DFT results

formula  symmetry  system  functional  remark  result
YAgW2O8  C2/m  at 300 K  r2SCAN meta-GGA  -  phonon frequency at 50% of cumulative κ_lat (grain size 100 nm) 80 cm-1; phonon frequency at 90% of cumulative κ_lat (grain size 100 nm) 429 cm-1
monoclinic CaW2O6  No. 12  temp. 300 K  r2SCAN+U  -  median phonon group velocity (heat-carrying modes, κ_max direction) 2.1 km s⁻¹; median lifetime of the phonons responsible for heat conduction along the easiest heat-flow direction 9.6 ps
orthorhombic MgHg2Se3  No. 44  hole transport  HSE06 + SOC  -  largest ratio of power factor to scattering time at 300 K 8.5 ×10¹⁰ W/(m K² s); largest ratio of power factor to scattering time at 600 K 26 ×10¹⁰ W/(m K² s); largest ratio of power factor to scattering time at 900 K 48 ×10¹⁰ W/(m K² s)
monoclinic Ba2ZnO3  No. 15  -  r2SCAN meta-GGA  -  single-axis rms displacement u_rms (Ba, 0 K) 0.038 angstrom; single-axis rms displacement u_rms (Zn, 0 K) 0.041 angstrom; single-axis rms displacement u_rms (O, 0 K) 0.065 angstrom
monoclinic Bi2ZnO4  No. 12  hole transport  r2SCAN + SOC  -  maximum PF/τ at 300 K with a Seebeck coefficient of at least 100 μV/K in magnitude 4.6 ×10¹⁰ W/(m K² s)
trigonal BaZn2As2  No. 164  temp. 300 K  r2SCAN meta-GGA  -  phonon frequency at 50% of cumulative κ_lat (grain size 100 nm) 56 cm-1; phonon frequency at 90% of cumulative κ_lat (grain size 100 nm) 110 cm-1
orthorhombic PdSnS  No. 29  hole transport  r2SCAN + SOC  The undoped crystal's own electrons and holes change the coefficient by 10 μV/K or more up to 10¹⁹ per cm³ at 300 K, up to 10²⁰ at 600 K and up to 10²⁰ at 900 K, and the second set's often at heavier doping and lower temperature too. Those values, of which some even have their sign reversed, hang on the gap, and on giving electrons and holes the same relaxation time. r2SCAN usually makes a gap too narrow. HSE06 gives these bands a gap of 0.33 eV  thermopower S with 1e+18 carriers/cm³ at 600 K -72 uV/K; thermopower S with 1e+19 carriers/cm³ at 600 K 14 uV/K; thermopower S with 1e+20 carriers/cm³ at 600 K 246 uV/K; thermopower S with 1e+21 carriers/cm³ at 600 K 104 uV/K
ilmenite-type cadmium metatitanate  -  hole transport  r2SCAN + SOC  -  thermopower S with 1e+18 carriers/cm³ at 600 K 842 uV/K; thermopower S with 1e+19 carriers/cm³ at 600 K 644 uV/K; thermopower S with 1e+20 carriers/cm³ at 600 K 445 uV/K; thermopower S with 1e+21 carriers/cm³ at 600 K 247 uV/K
cubic Na2NiH6  No. 225  -  r2SCAN meta-GGA  -  vibrational frequency with the highest IR intensity 1789 cm-1; infrared intensity IIR of the strongest IR-active phonon 4018 km/mol; total intensity of the IR-active modes 4657 km/mol; frequency of the highest polar LO mode 1858 cm-1
elpasolite Cs2KScCl6  -  -  r2SCAN+rVV10  -  hull distance 0.0 meV/atom; cohesive energy per atom 3.94 eV atom⁻¹; theoretical density 2.96 g/cc
NbRhSi  Pnma  -  r2SCAN meta-GGA  -  single-axis rms displacement u_rms (Nb, 298 K) 0.058 angstrom; single-axis rms displacement u_rms (Rh, 298 K) 0.055 angstrom; single-axis rms displacement u_rms (Si, 298 K) 0.061 angstrom
orthorhombic Li4Zn(NH2)6  No. 20  -  r2SCAN meta-GGA  -  computed bandgap energy 3.36 eV
ZnInGaTe2Se2  C2  electrons  r2SCAN + SOC  -  largest ratio of power factor to scattering time at 300 K 3.5 ×10¹⁰ W/(m K² s); largest ratio of power factor to scattering time at 600 K 9.7 ×10¹⁰ W/(m K² s); largest ratio of power factor to scattering time at 900 K 21 ×10¹⁰ W/(m K² s)
orthorhombic HoCoGe  No. 62  -  r2SCAN meta-GGA  -  phonon free energy Fph(50 K) 27 meV/atom; phonon free energy Fph(100 K) 23 meV/atom; phonon free energy Fph(200 K) 3 meV/atom; phonon free energy Fph(298 K) -29 meV/atom; phonon free energy Fph(600 K) -170 meV/atom; phonon free energy Fph(1000 K) -416 meV/atom
cubic CrGa4  No. 229  hole transport  r2SCAN + SOC  The undoped crystal's own electrons and holes change the coefficient by 10 μV/K or more up to 10²¹ per cm³ at 300 K, up to 10²¹ at 600 K and up to 10²¹ at 900 K, and the second set's often at heavier doping and lower temperature too. Those values hang on the overlap, and on giving electrons and holes the same relaxation time. HSE06 gives these bands no gap  thermopower S with 1e+18 carriers/cm³ at 300 K 19 uV/K; thermopower S with 1e+19 carriers/cm³ at 300 K 19 uV/K; thermopower S with 1e+20 carriers/cm³ at 300 K 22 uV/K; thermopower S with 1e+21 carriers/cm³ at 300 K 32 uV/K
orthorhombic Dy2B4C  No. 71  -  r2SCAN + SOC  The undoped crystal's own electrons and holes change the coefficient by 10 μV/K or more up to 10²¹ per cm³ at 300 K, up to 10²¹ at 600 K and up to 10²¹ at 900 K, and the second set's often at heavier doping and lower temperature too. Those values, of which some even have their sign reversed, hang on the overlap, and on giving electrons and holes the same relaxation time. r2SCAN can close a real gap  σcc/τ at zero doping and T = 300 K 430 ×10¹⁸ per Ω m s; σcc/τ at zero doping and T = 600 K 420 ×10¹⁸ per Ω m s; σcc/τ at zero doping and T = 900 K 420 ×10¹⁸ per Ω m s